Computed values

crystal  case  method  remark  ¹⁷O quadrupolar coupling constant C_Q [MHz]
amorphous In-Ga-Zn-O (In:Ga:Zn = 2:3:1)  O atom (bonded to 3 In; to 3 In and 1 Ga without the defect; 1.65 Å from the defect) at interstitial H (charge -1; as a hydroxyl; nearest metals Ga at 2.5 Å, Ga at 2.7 Å, In at 2.8 Å, In at 3.0 Å and Ga at 3.2 Å)  HSE06 on r2SCAN geometries  such values missed their lab check; a learned potential made the glass; it may ionize in a larger cell; metals trap two of the electrons, and in HSE06 such forms are almost never as stable as charge +1  2.91